OH-terminated a-SiO2, 4.1 OH/nm², etch step (*O)3Si(OH) + HF(g) + NH3(g) → (*O)2SiF(OH) + *OH + NH3(g) (HF breaking the Si-O back bond, with NH3 as the proton's relay), one Si at the site coordinated before the step to O at 1.59, 1.61, 1.64 and 1.65 Å, 1.45 nm² simulation cell; r²SCAN+rVV10 (remark: not checked against measurements; one patch of a glass that a learned potential made; one site of one small amorphous model; the surface is metastable, as it has a lower form); overall reaction energy, separated reactants to separated products -1.33 eV; overall reaction energy at the most favorable site found, separated reactants to separated products -1.44 eV; reaction energy before product desorption, relative to the separated reactants -2.22 eV; product desorption energy 0.88 eV
reaction Al(EtCp)(CH3)* → Al(CH3)* + (EtCp)* on Al/Ru-terminated RuAl(110); rev-vdW-DF2 (remark: this method puts whole depositions too far uphill; an adsorbate's ring lies on the surface, and has nearly left its metal); energy change of the surface reaction, each species adsorbed on its own -0.40 eV